Calculated properties

amorphous La58Zr27Al15 oxide / r2SCAN with HSE06's shift (remark: a learned potential made the glass) / theoretical Tauc gap energy E_T 5.29 eV / refractive index at 633 nm 2.063
a-Al0.37Si0.33B0.3OxNy (N/(N+O) = 0.21) / r2SCAN (remark: a learned potential made the glass) / ε(0) 5.68
a-SiO2-Al2O3 (31.6 mol% Al2O3, balance SiO2) / r2SCAN with HSE06's shift (remark: a learned potential made the glass) / theoretical Tauc gap energy E_T 6.23 eV / refractive index at 633 nm 1.548
a-Ta2O5-HfO2 (35.1 mol% Ta2O5, balance HfO2) / r2SCAN+rVV10 (remark: a learned potential made the glass) / density (d) 8.468 g/cc / Young's modulus (Y) 115 GPa / mean cation coordination number 6.03 / avg. bond length 2.039 angstrom / ΔE_form -3.33 eV/atom
amorphous Sn33Zn29Hf19In19 oxide / r2SCAN with HSE06's shift (remark: a learned potential made the glass) / refractive index at 633 nm 2.073
amorphous Nb2O5-doped HfO2 (11.7 mol% Nb2O5) / r2SCAN with HSE06's shift (remark: a learned potential made the glass) / theoretical Tauc gap energy E_T 4.48 eV / refractive index at 633 nm 2.122
Ni51Al25W24 metallic glass / r2SCAN (remark: a learned potential made the glass) / density (d) 10.52 g/cc / average coordination number 12.3 / avg. bond length 2.615 angstrom / ΔE_form -0.112 eV/atom
amorphous Al39Ti36Nb25 oxide / r2SCAN with HSE06's shift (remark: a learned potential made the glass) / theoretical Tauc gap energy E_T 4.15 eV / refractive index at 633 nm 2.119
a-Zr0.84La0.16OxNy (N/(N+O) = 0.22) / r2SCAN+rVV10 (remark: a learned potential made the glass) / density (d) 5.660 g/cc / Young's modulus (Y) 133 GPa / mean cation coordination number 6.31 / avg. bond length 2.213 angstrom / ΔE_form -3.21 eV/atom
amorphous Si57B30Mg13 oxide / r2SCAN with HSE06's shift (remark: a learned potential made the glass) / theoretical Tauc gap energy E_T 7.11 eV / refractive index at 633 nm 1.477
a-Te37Ge27Se26S10 / r2SCAN with HSE06's shift (remark: a learned potential made the glass) / refractive index at 1550 nm 3.298
amorphous Al2O3/In2O3-doped SnO2 (9.7 mol% Al2O3 and 4.6 mol% In2O3) / r2SCAN with HSE06's shift (remark: a learned potential made the glass) / refractive index at 633 nm 2.002